* intermetallic CoIr2 in P-3m1, #164: r²SCAN formation energy 0.04 eV atom⁻¹
* Ta2SbSe2 in P2_1/m, #11: r²SCAN+rVV10 formation energy -0.64 eV atom⁻¹
* Ta2VCdP2S2 in R-3m, #166, no spin: r²SCAN formation energy -0.93 eV atom⁻¹
* Ir3Al3Ge4 in Im-3m: r²SCAN formation energy -0.49 eV atom⁻¹